Computed values

At the DFT-LDA level, trigonal CSi₂ (P3̄m1, trigonal) shows an atomic volume of 14.7 Å³/atom. At the DFT (r2SCAN) level, tetragonal ordered AuCl₀.₈Br₀.₂ (I4/mmm, tetragonal) (remark: doubtful: it relaxed to a cell whose proportions differ from the given one's by over 8%) shows a theoretical minimum direct band gap of 1.168 eV.